Simulation summary

reaction in which HF cleaves the Si–O bond of the borosilicate glass model fragment SiF₃-OB(OH)₂ in an aqueous medium, associative pathway, 3 additional explicit waters, etchant concentration 1 mol/L; PBE0-D3(BJ)/SMD//B3LYP-D4 (remark: this method missed its lab check; in ωB97M-V/SMD it lies below a neighboring minimum, so is no barrier from that side); free energy of the third activated complex (H transfer) relative to the sum of the individual reactant free energies at 25 °C: 8.7 kJ/mol
Si-O bond breaking by F⁻(aq) in SiO₂ modeled as a SiF₃-OSi(OH)F₂ cluster, associative pathway, 3 additional explicit waters, etchant concentration 1 mol/L; ωB97M-V/SMD//B3LYP-D4 (remark: this method missed its lab check; in ωB97M-V/SMD it lies below a neighboring minimum, so is no barrier from that side); free energy of the third activated complex (H transfer) relative to the sum of the individual reactant free energies at 25 °C: -20.1 kJ/mol
Si–H bond rupture in aqueous medium with F⁻ as the etching species (SiGe represented by the cluster Si(GeH₃)₂(OH)–H), associative pathway, 3 additional explicit waters, etchant concentration 1 mol/L; PBE0-D3(BJ)/SMD//B3LYP-D4 (remark: this method missed its lab check; in ωB97M-V/SMD it lies below a neighboring minimum, so is no barrier from that side); ΔG(separated reactants → TS3) at 25 °C with 2 H transfers in TS3: 79.4 kJ/mol
Si–N bond cleavage by aqueous H₂PO₄⁻ in the silicon nitride cluster model Si(NH₂)₂F-NHSiH₃, associative pathway, 3 additional explicit waters, etchant concentration 1 mol/L; LC-ωPBE-D3(BJ)/SMD//B3LYP-D4 (remark: this method missed its lab check; no saddle was found, so a constrained structure stands in for it); ΔG(TS3, Si–N cleavage) vs. separated reactants at 25 °C: 18.6 kJ/mol
aqueous cleavage of the Si-Si bond of SiH3-SiH3 (a cluster model of silicon) by F⁻, associative pathway, 3 additional explicit waters, etchant concentration 1 mol/L; DLPNO-CCSD(T)/CBS//B3LYP-D4 plus ωB97M-V/SMD solvation (remark: this method missed its lab check; no saddle was found, so a constrained structure stands in for it); relative Gibbs energy of the third transition state (Si-O bond formation, 25 °C, separated reactants = 0): 92.2 kJ/mol
Si–O bond cleavage in Si(OSiH₃)₂(OH)-OH (a cluster model of SiO₂) by HF₂⁻ in aqueous solution, associative pathway, 3 additional explicit waters, etchant concentration 1 mol/L; ωB97M-V/C-PCM//B3LYP-D4 (remark: this method missed its lab check; in ωB97M-V/SMD it lies below a neighboring minimum, so is no barrier from that side); ΔG(TS3, Si–O cleavage) vs. separated reactants at 25 °C: 31.3 kJ/mol
Ga–As bond cleavage in Ga(OH)₂(H₂O)-AsH₂ (a cluster model of GaAs) by HBr in aqueous solution, route starting with metal binding of the new group, in 1 M pre-associated etchant with 3 extra explicit solvent waters; r²SCAN-D4/SMD//B3LYP-D4 (remark: this method missed its lab check; in ωB97M-V/SMD it lies below a neighboring minimum, so is no barrier from that side; includes the metal's uptake of water; the metal may hold too few waters); ΔG(TS3, Ga–As cleavage) vs. separated reactants at 25 °C: -10.8 kJ/mol
HF-mediated Sn–O bond scission in aqueous Sn(OH)₃-OSn(OH)₂CH₃ (a molecular model of a tin-oxo photoresist), with 3 extra explicit water molecules and 1 M etchant, route where the new group first attaches to the metal; ωB97M-V/C-PCM//B3LYP-D4 (remark: this method missed its lab check; in ωB97M-V/SMD it lies below a neighboring minimum, so is no barrier from that side; includes the metal's uptake of water; the metal may hold too few waters; forms with a further bridge, which can be much lower, were left out); ΔG(TS3, Sn–O cleavage) vs. separated reactants at 25 °C: -47.0 kJ/mol
OH⁻-induced splitting of the Si–Si linkage in SiH(SiH₃)₂-SiH₃ (a molecular model of silicon) in water with N(CH₃)₄⁺ present, 3 additional explicit water molecules, 1 M preassociated etchant, associative pathway; r²SCAN-D4/SMD//B3LYP-D4 (remark: this method missed its lab check; in ωB97M-V/SMD it lies below a neighboring minimum, so is no barrier from that side); free energy of the third activated complex (H transfer) relative to the sum of the individual reactant free energies at 25 °C: 36.4 kJ/mol
the aqueous cleavage of the Si-O bond of Si(OH)2(O⁻)-OSiH3 (a cluster model of SiO2 in an alkali) by HF with H3O⁺, 3 further explicit waters, etchant at 1 mol/L, its parts already together, associative path; ωB97M-V/C-PCM//B3LYP-D4 (remark: this method missed its lab check; in ωB97M-V/SMD it lies below a neighboring minimum, so is no barrier from that side); ΔG(TS3, Si–O cleavage) vs. separated reactants at 25 °C: -96.3 kJ/mol
Si–O bond scission in aqueous Si(OH)F₂-OSiH₃, a molecular model of SiO₂, by H2O with the aid of H₃PO₄, associative pathway, 3 additional explicit waters, etchant concentration 1 mol/L; DLPNO-CCSD(T)/CBS//B3LYP-D4 plus ωB97M-V/SMD solvation (remark: this method missed its lab check; in ωB97M-V/SMD it lies below a neighboring minimum, so is no barrier from that side); free energy of the third activated complex (H transfer) relative to the sum of the individual reactant free energies at 25 °C: 52.7 kJ/mol
aqueous oxidation of the Si-P bond of SiH2(OH)-PH2 (a cluster model of phosphorus-doped silicon) by peracetic acid, reactants plus 3 explicit H2O, etchant conc. 1 M, multistep oxidative route; r²SCAN-D4/SMD//B3LYP-D4 (remark: this method missed its lab check; no saddle was found, so a constrained structure stands in for it); Gibbs free energy change from the isolated reactants to the third transition state (coupled Si-O cleavage and H transfer) at 25 °C: -277.6 kJ/mol